Computed values

Co-Ni compound Co5Ni [P-62m], (10-10) slab, 7.4 Å film | r²SCAN+rVV10 | surface energy 2.91 J/m2